Computed values

We ran r²SCAN+rVV10 on C<sub>7</sub>H<sub>18</sub>Br<sub>2</sub>N<sub>4</sub>OPdS (P-1, No. 2) and found that its avg. Bader vol. (N) is 12.3 Å³, its avg. Bader vol. (H) is 5.5 Å³, its avg. Bader vol. (Pd) is 20.0 Å³, its avg. Bader vol. (C) is 9.1 Å³, its avg. Bader vol. (O) is 17.0 Å³ and its avg. Bader vol. (S) is 16.5 Å³. When Ta<sub>2</sub>CrRh (P4/mmm, No. 123) is calculated with DFT (r2SCAN), the DOS at E<sub>F</sub> with SOC is 0.74 per eV per atom and the atomisation energy per atom including spin-orbit effects is 6.20 eV per atom. We ran DFT (r2SCAN) on Mg<sub>6</sub>Rh<sub>5</sub>Ga (Immm, No. 71) and found that its plasma energy is 4.29 eV, its Fermi-surface rms average of v<sub>F</sub> is 6.45 ×10⁵ m/s, its product of electrical resistivity ρ and carrier mean free path λ is 18.6 ×10⁻¹⁶ Ω m², its ħω_p,min is 3.77 eV, its largest principal plasma frequency is 4.71 eV and its ρ<sub>0λ</sub> along the best axis is 16.1 ×10⁻¹⁶ Ω m². When Ba<sub>2</sub>PdAgAl<sub>6</sub> (R-3m, No. 166) is calculated with DFT (r2SCAN), the small-sphere absorption in water over the 400–700 nm range is 14 μm²/μm³ and the small-sphere absorption in water over the 700–1350 nm range is 4.6 μm²/μm³. When Y<sub>2</sub>Pd<sub>9</sub>Te (P4/mmm, No. 123) is calculated with DFT (r2SCAN), the formation energy per atom is -0.6 eV per atom. We ran DFT (r2SCAN) on ZrCuZn (P-62m, No. 189) and found that its distance between the nearest copper and zinc atoms is 2.50 Å and its distance between the nearest zirconium and copper atoms is 2.74 Å. When Ti<sub>3</sub>Rh<sub>4</sub>In (Pmma, No. 51) is calculated with DFT (r2SCAN), the free-carrier plasma energy without interband screening is 2.86 eV, the unscreened plasma energy (minimum over polarisation directions) is 1.75 eV, the energy of the lowest plasmon mode is 12.11 eV, the solar absorptance α<sub>s</sub> (opaque) is 46 %, the visible transmittance T<sub>vis</sub> at a film thickness of 10 nm is 23 % and the width of the hyperbolic frequency range is 0.00 eV. We ran r²SCAN+U on K<sub>3</sub>Ce(PO<sub>4</sub>)<sub>2</sub> (P2<sub>1</sub>/m, No. 11) and found that its formation energy per atom is -2.9 eV per atom.